Simulation summary

GGA-PBE gives CrNaSe2 (space group R-3m) a formation energy of -0.8 eV per atom.
r²SCAN gives zinc-blende BeS (space group F-43m) a formation energy of -1.2 eV per atom. When it is measured, the formation enthalpy is -56 kcal/mol, or -1.21 eV/atom (zincblende, 298.15 K, solution calorimetry).
GGA-PBEsol predicts that ReZrSi (space group P-62m) has a formation energy of -0.8 eV per atom.
PBE+D3(BJ) gives a 2D form of MoSnS4 (space group Cm) (number of layers: 1) a formation energy of -0.4 eV per atom.
GGA-PBEsol gives frohbergite (FeTe2) a formation energy of -0.3 eV per atom. Measurements on FeTe2 (Pnnm) find a formation enthalpy of -17.3 kcal/mol (ε, 298 K).
PET-OMat-S (machine-learned potential) predicts that ordered Ga0.8Al0.2As (space group I-4) has a formation energy of -0.4 eV per atom.
PET-MAD-S 1.6 (machine-learned potential) gives Ga5P2As2Sb (space group Imm2) a formation energy of -0.4 eV per atom.
r²SCAN predicts that beta-quartz GeO2 (remark: doubtful: it includes the strain energy of another functional's geometry) has a formation energy of -1.6 eV per atom. Experiment gives GeO2 (phase not stated) a formation enthalpy of -580 kJ/mol (298 K).